Calculated properties

Calculations on TmVO4 (I41/amd) with r²SCAN yield a bulk modulus divided by modulus of rigidity of 2.60, a longitudinal sound velocity v_L of 6.13 km/s, a shear sound velocity of 3.09 km/s, an average elastic wave velocity v_m of 3.47 km/s, a characteristic Debye temperature Θ of 442 K and a κ_min of 1.3 W/mK.

Calculations on LaMg4Ga2 (Cmmm) with r²SCAN (remark: metallic, and in good metals electrons carry most of the heat) yield a bulk modulus divided by modulus of rigidity of 1.48, a longitudinal sound velocity v_L of 5.03 km/s, a shear sound velocity of 2.99 km/s, an average elastic wave velocity v_m of 3.32 km/s, a characteristic Debye temperature Θ of 348 K and a κ_min of 0.76 W/mK.

With r²SCAN, we obtain for monoclinic Y3ONSe2 (C2/m, no. 12) a bulk modulus divided by modulus of rigidity of 1.74, a longitudinal sound velocity v_L of 5.22 km/s, a shear sound velocity of 2.98 km/s, an average elastic wave velocity v_m of 3.31 km/s, a characteristic Debye temperature Θ of 358 K and a κ_min of 0.82 W/mK.

Calculations on trigonal CrFe2 (P-3m1, no. 164) with r²SCAN (remark: metallic, and in good metals electrons carry most of the heat) yield a bulk modulus divided by modulus of rigidity of 1.94, a longitudinal sound velocity v_L of 6.39 km/s, a shear sound velocity of 3.53 km/s, an average elastic wave velocity v_m of 3.94 km/s, a characteristic Debye temperature Θ of 520 K and a κ_min of 1.5 W/mK.

Calculations on Sr2Ca6RhAg (Fm-3m) with r²SCAN (remark: metallic, and in good metals electrons carry most of the heat) yield a bulk modulus divided by modulus of rigidity of 1.95, a longitudinal sound velocity v_L of 3.82 km/s, a shear sound velocity of 2.11 km/s, an average elastic wave velocity v_m of 2.35 km/s, a characteristic Debye temperature Θ of 207 K and a κ_min of 0.39 W/mK.

With r²SCAN, we obtain for rhombohedral SrMg(CO3)2 (R-3, no. 148) a bulk modulus divided by modulus of rigidity of 2.34, a longitudinal sound velocity v_L of 6.47 km/s, a shear sound velocity of 3.37 km/s, an average elastic wave velocity v_m of 3.77 km/s, a characteristic Debye temperature Θ of 498 K and a κ_min of 1.4 W/mK.

With r²SCAN, we obtain for rhombohedral Sc4PdPtCu2 (R-3m, no. 166) (remark: metallic, and in good metals electrons carry most of the heat) a bulk modulus divided by modulus of rigidity of 2.83, a longitudinal sound velocity v_L of 4.84 km/s, a shear sound velocity of 2.37 km/s, an average elastic wave velocity v_m of 2.67 km/s, a characteristic Debye temperature Θ of 307 K and a κ_min of 0.80 W/mK.

Calculations on rhombohedral Ni3Pd3S8 (R-3m, no. 166) with r²SCAN (remark: metallic, and in good metals electrons carry most of the heat) yield a bulk modulus divided by modulus of rigidity of 3.73, a longitudinal sound velocity v_L of 5.38 km/s, a shear sound velocity of 2.39 km/s, an average elastic wave velocity v_m of 2.70 km/s, a characteristic Debye temperature Θ of 315 K and a κ_min of 0.87 W/mK.

With r²SCAN, we obtain for monoclinic AgZn2 (C2/m, no. 12) (remark: metallic, and in good metals electrons carry most of the heat) a bulk modulus divided by modulus of rigidity of 2.76, a longitudinal sound velocity v_L of 4.15 km/s, a shear sound velocity of 2.05 km/s, an average elastic wave velocity v_m of 2.30 km/s, a characteristic Debye temperature Θ of 277 K and a κ_min of 0.75 W/mK.

With r²SCAN, we obtain for orthorhombic MgZnSi (Pnma, no. 62) (remark: metallic, and in good metals electrons carry most of the heat) a bulk modulus divided by modulus of rigidity of 2.47, a longitudinal sound velocity v_L of 5.56 km/s, a shear sound velocity of 2.85 km/s, an average elastic wave velocity v_m of 3.19 km/s, a characteristic Debye temperature Θ of 371 K and a κ_min of 0.95 W/mK.

Calculations on rhombohedral Hf2Mo3Cr (R-3m, no. 166) with r²SCAN (remark: metallic, and in good metals electrons carry most of the heat) yield a bulk modulus divided by modulus of rigidity of 2.91, a longitudinal sound velocity v_L of 4.89 km/s, a shear sound velocity of 2.38 km/s, an average elastic wave velocity v_m of 2.67 km/s, a characteristic Debye temperature Θ of 307 K and a κ_min of 0.80 W/mK.

Calculations on hexagonal TiMnB4 (P6/mmm, no. 191) with r²SCAN (remark: metallic, and in good metals electrons carry most of the heat) yield a bulk modulus divided by modulus of rigidity of 1.09, a longitudinal sound velocity v_L of 10.3 km/s, a shear sound velocity of 6.61 km/s, an average elastic wave velocity v_m of 7.25 km/s, a characteristic Debye temperature Θ of 1073 K and a κ_min of 3.2 W/mK.

Calculations on monoclinic Cs2GaH3P4O14 (P2_1/c, no. 14) with r²SCAN yield a bulk modulus divided by modulus of rigidity of 1.75, a longitudinal sound velocity v_L of 3.98 km/s, a shear sound velocity of 2.27 km/s, an average elastic wave velocity v_m of 2.52 km/s, a characteristic Debye temperature Θ of 310 K and a κ_min of 0.81 W/mK.

Calculations on cubic ordered Ba0.5Sr0.25Ca0.25 (F-43m, no. 216) with r²SCAN (remark: metallic, and in good metals electrons carry most of the heat) yield a bulk modulus divided by modulus of rigidity of 1.65, a longitudinal sound velocity v_L of 2.60 km/s, a shear sound velocity of 1.50 km/s, an average elastic wave velocity v_m of 1.67 km/s, a characteristic Debye temperature Θ of 130 K and a κ_min of 0.21 W/mK.

Calculations on cubic Y3GaC (Pm-3m, no. 221) with r²SCAN (remark: metallic, and in good metals electrons carry most of the heat) yield a bulk modulus divided by modulus of rigidity of 1.18, a longitudinal sound velocity v_L of 5.95 km/s, a shear sound velocity of 3.75 km/s, an average elastic wave velocity v_m of 4.13 km/s, a characteristic Debye temperature Θ of 433 K and a κ_min of 0.93 W/mK.

Calculations on orthorhombic Pr3Os (Pnma, no. 62) with r²SCAN (remark: metallic, and in good metals electrons carry most of the heat) yield a bulk modulus divided by modulus of rigidity of 2.67, a longitudinal sound velocity v_L of 2.97 km/s, a shear sound velocity of 1.48 km/s, an average elastic wave velocity v_m of 1.66 km/s, a characteristic Debye temperature Θ of 159 K and a κ_min of 0.34 W/mK.

With r2SCAN+rVV10, we obtain for orthorhombic CsPd2Cl5 (Pnma, no. 62) a bulk modulus divided by modulus of rigidity of 3.45, a longitudinal sound velocity v_L of 2.43 km/s, a shear sound velocity of 1.11 km/s, an average elastic wave velocity v_m of 1.25 km/s, a characteristic Debye temperature Θ of 125 K and a κ_min of 0.29 W/mK.

Calculations on orthorhombic Ti6MoCo5 (Immm, no. 71) with r²SCAN (remark: metallic, and in good metals electrons carry most of the heat) yield a bulk modulus divided by modulus of rigidity of 1.84, a longitudinal sound velocity v_L of 6.34 km/s, a shear sound velocity of 3.56 km/s, an average elastic wave velocity v_m of 3.96 km/s, a characteristic Debye temperature Θ of 493 K and a κ_min of 1.3 W/mK.

With r²SCAN, we obtain for tetragonal Ca2ZrPd9 (P4/mmm, no. 123) (remark: metallic, and in good metals electrons carry most of the heat) a bulk modulus divided by modulus of rigidity of 2.62, a longitudinal sound velocity v_L of 4.51 km/s, a shear sound velocity of 2.27 km/s, an average elastic wave velocity v_m of 2.54 km/s, a characteristic Debye temperature Θ of 296 K and a κ_min of 0.77 W/mK.

Calculations on rhombohedral Sb10S3 (R-3m, no. 166) with r2SCAN+rVV10 (remark: metallic, and in good metals electrons carry most of the heat) yield a bulk modulus divided by modulus of rigidity of 1.60, a longitudinal sound velocity v_L of 3.46 km/s, a shear sound velocity of 2.02 km/s, an average elastic wave velocity v_m of 2.24 km/s, a characteristic Debye temperature Θ of 219 K and a κ_min of 0.45 W/mK.

Calculations on triclinic Mn2(PO4)(P2O7) (P-1, no. 2) with r2SCAN+U yield a bulk modulus divided by modulus of rigidity of 1.71, a longitudinal sound velocity v_L of 6.68 km/s, a shear sound velocity of 3.83 km/s, an average elastic wave velocity v_m of 4.26 km/s, a characteristic Debye temperature Θ of 554 K and a κ_min of 1.5 W/mK.

With r²SCAN, we obtain for ZrCoGe (Pnma) (remark: metallic, and in good metals electrons carry most of the heat) a bulk modulus divided by modulus of rigidity of 1.79, a longitudinal sound velocity v_L of 5.73 km/s, a shear sound velocity of 3.24 km/s, an average elastic wave velocity v_m of 3.61 km/s, a characteristic Debye temperature Θ of 430 K and a κ_min of 1.1 W/mK.

Calculations on trigonal Ni4B2S6O25 (P-3, no. 147) with r2SCAN+U yield a bulk modulus divided by modulus of rigidity of 1.40, a longitudinal sound velocity v_L of 6.25 km/s, a shear sound velocity of 3.78 km/s, an average elastic wave velocity v_m of 4.18 km/s, a characteristic Debye temperature Θ of 559 K and a κ_min of 1.6 W/mK.

With r2SCAN+rVV10, we obtain for rhombohedral NbSeI (R3m, no. 160) a bulk modulus divided by modulus of rigidity of 1.63, a longitudinal sound velocity v_L of 3.66 km/s, a shear sound velocity of 2.12 km/s, an average elastic wave velocity v_m of 2.36 km/s, a characteristic Debye temperature Θ of 235 K and a κ_min of 0.49 W/mK.